DFT results

Q: What does DFT-r2SCAN give for a Ga atom (bonded to 4 O; 3.83 Å from the defect) at an O vacancy holding one H (charge +1; as H on metal; the missing O was bonded to 1 In, 1 Ga and 1 Zn; nearest metals Zn at 2.0 Å, Ga at 2.0 Å, In at 2.5 Å, Ga at 2.7 Å and Ga at 3.1 Å) in amorphous-phase InGaZnO4 (remark: such values missed their lab check; a learned potential made the glass)?
A: The nuclear quadrupole coupling constant C_Q of ⁷¹Ga is 28.2 MHz and the electric-field-gradient (EFG) asymmetry η is 0.42.